Computed values

Calculations on the (Si$_{\mathrm{Al}}$ + Hf$_{\mathrm{Al}}$) complex in aluminum nitride (charge -1, spin 1/2, about Cs symmetry, nucleus: Si with 3 N at 1.85 to 1.87 Å and 1 Hf at 2.58 Å, part of the defect, 2.58 Å from the atom with the most spin) with HSE (remark: the isotropic part lacks core polarization) yield a ²⁹Si A-tensor principal component of least magnitude of 104 MHz, an intermediate-magnitude principal value of the ²⁹Si hyperfine tensor of 130 MHz and a ²⁹Si HF tensor principal value A$_{ii}$ (largest in magnitude) of 144 MHz. Calculations on zirconium mononitride in Fm$\bar{3}$m, cubic (under a constant hydrostatic pressure of 4 GPa, in tension along [111], other stresses relaxed, stress and strain counted from the hydrostatic state) with r²SCAN yield a transverse strain perpendicular to the loading direction and to [1$\bar{1}$0] at 15% tensile strain of -3.4 %, a transverse strain perpendicular to the loading direction and to [1$\bar{1}$0] at 17.5% tensile strain of -3.7 % and a transverse strain perpendicular to the loading direction and to [1$\bar{1}$0] at 20% tensile strain of -3.9 %. With HISS, we obtain for H_i defect in amorphous Sn-Zn oxide, cation ratio Sn:Zn = 1:1 (155-atom sample no. 5) (remark: a learned potential made the glass; the activation energy is too high, to judge by measurements on In-Ga-Zn oxides) a percolation barrier for migration, referenced to the deepest site, charge +1 of 1.35 eV. Calculations on an In atom (bonded to 4 O at 2.16 to 2.34 Å and 1 Ga at 2.77 Å; 1.9 Å from the defect's centre; 6.3 Å into the amorphous InGaZnO4 from the other interface) at an O vacancy (charge 0; 6.3 Å into the amorphous InGaZnO4 from the interface) in a stack of a-HfO$_2$/a-InGaZnO$_4$ stack with PBEsol ΔSCF on HSE06 geometries (remark: atoms' shifts narrowly missed their lab check; one small model of the interface; includes a wider rearrangement of the stack) yield a XPS binding-energy shift of In 3d from the same atom's defect-free value of -0.05 eV, an initial-state component of the In 3d CLS vs. the same atom in the defect-free cell of 0.29 eV and a screening part of the defect-induced In 3d core-level shift (same atom, with vs. without the defect) of -0.34 eV. Calculations on Rh on Hf's site in monoclinic HfO2 in P21/c (charge 0, spin 1/2, about C1 symmetry, nucleus: Hf with 7 O at 2.04 to 2.22 Å, 3.17 Å from the atom with the most spin) with DD-PBE0 on HSE06 geometries yield an atomic spin population (Voronoi partitioning) of 0.001 electrons. Calculations on the reaction Ru(C6H6)(chd)* → Ru(cyclo[CH2CHCHCHCHCH])(C6H6)* + H* on Ru(10-11) (chd: 1,3-cyclohexadiene) with rev-vdW-DF2 (remark: this method missed its lab check) yield an energy barrier for the surface reaction from the adsorbed initial state of 0.82 eV and an E$_a$,app (from the gas-phase reactant) of -1.14 eV. Calculations on a single Co adatom on one layer of pseudomorphic Cu on Rh(111) with transition-state theory on RPBE with PBEsol's prefactor (remark: not checked against measurements; the added element's arrangement is assumed; the prefactor is assumed, and may be tenfold off) yield a surface exchange rate per path for the adatom at 25 °C of 1100 s⁻¹, a surface exchange rate per path for the adatom at 100 °C of 83000 s⁻¹, a surface exchange rate per path for the adatom at 250 °C of 1.2e+07 s⁻¹ and a surface exchange rate per path for the adatom at 400 °C of 1.9e+08 s⁻¹. With DD-PBE0 on HSE06 geometries, we obtain for the (Si$_{\mathrm{Zr}}$ + Nb$_{\mathrm{Zr}}$) complex in m-zirconium dioxide (charge 0, spin 1/2, about C1 symmetry, nucleus: Nb with 7 O at 2.00 to 2.51 Å, part of the defect and with the most spin) an atomic spin population (Voronoi partitioning) of 0.738 electrons. With vdW-DF2, we obtain for HNEt2 adsorbed on Ir(111), with a quarter layer of O in fcc hollows (2×2) (coverage 0.98 per nm², intact) a min. d(N–Ir), adsorbate N to surface Ir of 2.39 Å. With GGA-PBEsol, we obtain for niobium phosphide in I4$_1$md, tetragonal (NbAs-type structure, in tension along [001], other stresses relaxed) a true axial stress σ$_t$ under 15% tensile strain of 23.7 GPa, a true axial stress σ$_t$ under 17.5% tensile strain of 26.7 GPa, a true axial stress σ$_t$ under 20% tensile strain of 29.3 GPa, a true axial stress σ$_t$ under 22.5% tensile strain of 31.6 GPa, a true axial stress σ$_t$ under 25% tensile strain of 33.6 GPa and a true axial stress σ$_t$ under 27.5% tensile strain of 35.2 GPa. With r²SCAN+rVV10, we obtain for vacancy-compensated Mg-substituted B1-AlN (dopant cation fraction 6.25%, 2.08% of N sites empty) (stress-free, one quasi-random Al45Mg3N47 cell) a CN_eff(Al) of 5.8, an average bond length of Al of 2.015 Å, a CN_eff(Mg) of 6.0, an average bond length of Mg of 2.116 Å, a CN_eff(N) of 5.9 and an average bond length of N of 2.020 Å. Calculations on a C atom (in C2H6NSi; bonded to 3 H and N) of the adsorbed product of the step O-SiH(NMe2)2* → O-SiH(NMeCH2)* + HNMe2 (earlier: SiH(NMe2)3 binds at O-H and loses NMe2 as HNMe2) on OH-terminated amorphous SiO$_2$ (4.1 OH nm⁻²) (coverage 0.69 per nm²) with r²SCAN ΔSCF on r²SCAN+rVV10 geometries (remark: not checked against measurements; one small patch, and a learned potential made the glass; the surface is metastable, as it has a lower form; the product may have lower forms) yield an E$_B$(C 1s) − E$_B$(C 1s, C bonded to 3 H and N in gas-phase SiH(NMe2)3) of 0.25 eV. Calculations on a surface Ga atom (bonded to 3 As, and to N of the adsorbate; 0.2 Å below the adsorbate-free surface's top heavy atom) beside intact adsorbed SiH(NMe2)3 on bare GaAs(110) (coverage 0.74 per nm²) with r²SCAN+rVV10 yield a length of the shortest gallium–arsenic bond of 2.44 Å, a largest bonded Ga–As distance of 2.53 Å and a Ga–N bond length to the adsorbate of 2.14 Å. With r²SCAN+rVV10, we obtain for a bilayer of α-In2Se3-type Al2Se3 (fourfold side down) sliding from AbBcA BaAcB to AbBcA CbBaC stacking (sites lettered from the bottom, anions in capitals) (remark: not checked against measurements; rough, as the gap is nearly or fully closed; a change to the β form may be easier than sliding) a sliding barrier (out of AbBcA BaAcB stacking) of 14.51 meV per unit cell, a sliding barrier per area (out of AbBcA BaAcB stacking) of 1.193 meV/Å² and a sliding barrier (out of AbBcA CbBaC stacking) of 12.50 meV per unit cell. With G0W0@ωB97X-D3(BJ)//ωB97X-D3(BJ), we obtain for gaseous GeH2(OMe2) (name: (dimethyl ether)dihydridogermanium) a binding energy of occupied level 1, counted from the highest, with levels of like energy grouped of 8.1 eV, a binding energy of occupied level 2, counted from the highest, with levels of like energy grouped of 10.5 eV, a binding energy of occupied level 3, counted from the highest, with levels of like energy grouped of 11.8 eV, a binding energy of occupied level 4, counted from the highest, with levels of like energy grouped of 13.4 eV, a binding energy of occupied level 5, counted from the highest, with levels of like energy grouped of 14.6 eV and a binding energy of occupied level 6, counted from the highest, with levels of like energy grouped of 15.2 eV. With PBEsol ΔSCF on r²SCAN+rVV10 geometries, we obtain for a W atom (in C6O5W; bonded to 6 C) of reacted W(CO)6 (split into C6O5W (on Si and Ti) and O (on Si and Ti)) on clean C54 TiSi$_2$(001) surface (coverage 0.64 per nm²) (remark: its lab check passed, but had no case like this; the thin slab distorts; the surface is metastable, as it has a lower form; its calibration, in a metal, may not carry over; other products may be lower; less sure for a transition metal in a compound) a W 4f7/2 BE (vs. E$_F$, one-point calibration to experiment) of 31.65 eV. Calculations on the (Cr$_{\mathrm{i}}$ + Zn$_{\mathrm{Si}}$) complex in silicon (charge 0, spin 2, about Cs symmetry, nucleus: Si with 3 Si at 2.34 to 2.36 Å, 1 Zn at 2.53 Å and 1 Cr at 2.61 Å, 2.61 Å from the atom with the most spin, mean of 2 alike) with PBEsol on HSE06 geometries yield an atomic spin population (Voronoi partitioning) of 0.014 electrons. Calculations on the band of the antisymmetric Si-C stretch of CH3 bonded to Si (mixed with the rock of CH3 bonded to Si; 2 modes per cell) at the reacting site after the step N-H* + SiMe3Cl → N-SiMe3* + HCl on β-Si3N4(0001) with 6.0 NH2 and 6.0 NH per nm² (1.5 nm² cell) with r²SCAN+rVV10 (remark: the product may have lower forms; less sure, as it couples to atoms that were held) yield a relative contribution of the named vibration to the band of 45 %. Calculations on one HCl molecule in TiSi$_2$O$_6$ glass (at one cell's bottleneck, in a ring of 3 Ti, 3 Si and 6 O atoms, centred 2.05 Å from the nearest atom of the undisturbed glass, closest contact H to O 2.16 Å, at the transition state) with r²SCAN+rVV10 (remark: a learned potential made the glass; for the intact gas, which may also react with the glass) yield a harmonic vibrational frequency of the guest's highest mode with the glass atoms frozen of 2850 cm⁻¹, an ω$_{harm}$ of the guest (2nd highest mode, fixed host) of 510 cm⁻¹, a rigid-host harmonic frequency ω of guest mode 3 (in descending order of frequency) of 450 cm⁻¹, an ω$_{harm}$ of the guest (4th highest mode, fixed host) of 260 cm⁻¹ and an ω$_{harm}$ of the guest (5th highest mode, fixed host) of 230 cm⁻¹. With GGA-PBEsol, we obtain for rock salt-type AlN:Mg,Sn (16.7% Mg, 16.7% Sn, relative to all cations) (stress-free, one quasi-random Al32Mg8Sn8N48 cell) (remark: the same calculation in r2SCAN+rVV10 missed its lab check) an energy referenced to the wurtzite polymorph of 217.3 meV per formula unit. Calculations on an O vacancy holding one H in amorphous SnO2 (mean over 8 sites with 3 Sn around the site, Fermi level at the conduction band minimum, against ½O2 and ½H2) with HSE (remark: a learned potential made the glass; not checked against measurements; some of its traps are shallow in r2SCAN, and may ionise in a larger cell; at some sites another trap is over 1 eV lower) yield a formation energy of the defect in the -1 charge state of 4.57 eV. Calculations on the reaction Sc(Me-amd)Cp2* → Sc(CH3NC(CH3)NCH2)Cp2* + H* on Al/Sc-terminated Al3Sc(111) precovered with 2.0 (Cp) per nm² (2.03 nm² cell, Me-amd: N,N'-dimethylacetamidinate) with harmonic transition-state theory on RPBE//rev-vdW-DF2 (remark: any barrier to entering the layer is left out; may be too fast, as any rise to the separated fragments isn't counted) yield a base-10 logarithm of the reaction probability per incident gas molecule at 300 °C, if not blocked by the layer of -22.2. With DD-PBE0 on HSE06 geometries, we obtain for a Pd$_{\mathrm{Si}}$ center in 4H-silicon carbide in P6$_3$mc, hexagonal (4H polytype, charge -1, spin 3/2, on the hexagonal site of Si, about C3v symmetry, nucleus: Pd with 4 C at 2.08 to 2.09 Å, part of the defect and with the most spin) (remark: transition-metal guests' couplings missed their lab check; the orbital term is left out, and may be large) a b(¹⁰⁵Pd) [A∥ = a + 2b] of 0.47 MHz. Calculations on C on As's site next to interstitial H in cubic BAs in F-43m (charge 0, C3v symmetry, local vibrational mode: the 5th highest of 9, 2-fold degenerate, in a phonon gap) with r²SCAN yield a kinetic energy fraction of the mode localised on the largest contributor of the 3 B neighbours at 1.70 Å from the defect C of 0.23, a fraction of the mode's kinetic energy on a B atom 1.70 Å from the defect's C atom (2nd largest fraction among 3 such atoms) of 0.22, a squared amplitude of the normalised mass-weighted eigenvector on a B atom 1.70 Å from the defect C, 3rd largest of 3 such values of 0.22 and a proportion of the vibrational mode's kinetic energy localised on the hydrogen of the defect of 0.12.